Simulation summary

- wurtzite AlN (space group P63mc), P on Al's site, charge -2, Cs symmetry: r²SCAN average P–N bond length over 2 bonds to the defect P 1.844 Å, total spin moment m_spin 0 μ_B